DFT results

SrRh6Sb4 [P-6m2, hexagonal] by r2SCAN -> Sr 4d PDOS at EF (states/eV/Sr atom) 0.26, Rh 4d PDOS at EF (states/eV/Rh atom) 0.66, Sb 5s PDOS at EF (states/eV/Sb atom) 0.027, Sb 5p PDOS at EF (states/eV/Sb atom) 0.30
NbV5Mn6 [Cmmm, orthorhombic] by r2SCAN -> atomic volume 13.6 Å^3/atom
Ni4Pd5 [I4/mmm, tetragonal] by r2SCAN -> imaginary part of the interband dielectric function at 3 eV 10, imaginary part of the interband dielectric function at 5 eV 5.1
L21 Fe2ZrSi by r²SCAN with spin–orbit coupling -> r2SCAN band gap with spin-orbit coupling 0.75 eV
Pt2PdSi [Cmcm, orthorhombic] by r2SCAN -> average Bader volume of Pt 17.7 Å³, average Bader volume of Pd 15.6 Å³, average Bader volume of Si 8.1 Å³
Ra2GdAg5S6 [C2/m] by r²SCAN shifted to the HSE06 gap -> calculated absorption edge offset above Eg 0.25 eV, absorption threshold for vertical transitions at α = 10 μm⁻¹ 3.19 eV, α at 589 nm (direct transitions only) 0.00 per μm, theoretical maximum power conversion efficiency of a 0.5 μm thick solar cell from direct absorption 12.4 %
MgIr2Sn2 [Pmmn, orthorhombic] by r2SCAN -> atomic volume 18.8 Å^3/atom
Ce2H2I3Cl [P3m1, trigonal] by r²SCAN+rVV10 -> nearest-neighbour Ce–H distance 2.38 Å, nearest-neighbour Ce–Cl distance 2.91 Å, nearest-neighbour H–I distance 3.20 Å, nearest-neighbour Ce–I distance 3.23 Å